Calculated properties

Zn₂SnSiP₄ (space group No. 82), (001) surface plane, terminated by half a layer of P, with ZnSn beneath, from the bulk band edges / r2SCAN meta-GGA / IP 5.5 eV
NaPrTe₂ (space group No. 227), (210) surface plane, NaPrTe₂-terminated, with NaPrTe₂ beneath / r2SCAN+rVV10 (remark: 4f levels left out) / average surface stress (f_xx + f_yy)/2 (positive in tension) 0.2 N/m
Ba(BF₄)₃ (space group No. 176), (101̄0) surface plane, terminated by 2 F (out of 3 F), with B, 2 F, 2 F, B, 3 F and F beneath / r2SCAN meta-GGA (remark: The work function lies outside the usual range, so it may be wrong) / work function Φ 10.7 eV
CuSeF (space group No. 12) / r2SCAN+rVV10 / atomic volume 16 Å³/atom